DFT results

crystal & system & functional & remark & deformation energy of the surface [eV] & deformation energy of the adsorbate [eV] & interaction energy of the deformed adsorbate and surface [eV] & nonlocal dispersion term of the adsorption energy [eV] \\
\hline
AlEt3 adsorbed on hydroxylated bixbyite In2O3(111), with 3.4 bridging OH per nm² & molecular adsorption, coverage 0.56 nm⁻² & r2SCAN+rVV10 & at best metastable, as a reacted form is lower in r2SCAN+rVV10 & 0.29 & 0.74 & -3.32 & -0.62 \\
SiMe3(NMe2) adsorbed on hydroxylated α-Al2O3(0001), with 5.1 terminal OH and 5.1 bridging OH per nm² & molecular adsorption, coverage 0.73 nm⁻² & r2SCAN+rVV10 & a bond of the surface opens & 1.55 & 0.47 & -2.90 & -0.65 \\